First-principles data

* Sr2CoPtO6, film, in (100) orientation,, about 8 Å thick, with Se for the outermost O: DFT-PBEsol magnetic moment per atom 0.36 Bohr magnetons per atom
* NbRhPtCu (I-4m2, No. 119), (100) surface, 7.8 Å film: DFT-PBEsol γ_surf 2.79 J/m^2